Task: estimate the r²SCAN result for Be₄IrO₇ (space group F-43m).
Answer: volume magnetization μ0M 0.00 T